{"compound": "β-WB", "system": "dilute Pd impurity", "method": "r2SCAN", "solution energy of Pd on the W site [eV]": 1.03, "solution energy of Pd on the W site at saturation [eV]": 1.26, "ΔV per Pd-for-W substitution [Å³]": 0.6, "binding energy between a vacancy and substitutional palladium on the tungsten site [eV]": 0.19}